DFT results

compound, symmetry, case, functional, result
YNbN2S, P-6m2, uniaxially strained by +1% along [0001], GGA-PBE, "energy relative to the unstrained cell 0.734 meV/atom; uniaxial stress, positive in tension 1.686 GPa"
Sn2GeTe3, P-3m1, (0001) in-plane biaxial strain of -2%, MACE-MPA-0 (machine-learned potential), "energy relative to the unstrained cell 4.231 meV/atom; mean in-plane stress, positive in tension -1.119 GPa"